Ru3CoRh2Al6 in Cmmm, Ir substituting for Co, 1 in 4 | SOGGA | D(E) averaged from about 0.4 eV below to about 0.4 eV above E_F: 0.489 states/eV per atom